Calculated properties

| Crystal | System | Functional | Remark | (0/-1) charge transition level above the VBM of Si<sub>0.75</sub>Ge<sub>0.25</sub> [eV] |
|---|---|---|---|---|
| interstitial O near the interface of SiO2 on Si0.75Ge0.25(001) strained to Si | 1.8 Å into the Si0.75Ge0.25 from interface 1, bonded to 2 Si at charge 0, bonded to 2 Si at charge -2 | r2SCAN | one site in one model; one charge is only metastable; its rebonding leaves an atom further out short of a bond; the defect moves or rebonds away from this site; its depth differs with its charge; the same calculation in HSE06 missed its lab check | 3.37 |